With r2SCAN, we obtain for Ni5Co6Lu5 (R-3m) a formation energy from the elements of -0.31 eV atom⁻¹.